Computed values

Al2 Cr1 Mn1 (space group #123) | DFT-PBEsol | density of states N(E) averaged over approximately E_F ± 0.2 eV: 0.909 states/eV per atom | average v_F: 2.609 10⁵ m/s | near-E_F spin polarization: 22.52 % | isotropic shear modulus μ (Hill approximation): 65.53 GPa | Young's modulus (Voigt–Reuss–Hill average): 171.0 GPa | elastic tensor component C11: 261.5 GPa
Li3Ag2Cu (space group Amm2) | DFT-PBEsol | density of states N(E) averaged over approximately E_F ± 0.2 eV: 0.316 states/eV per atom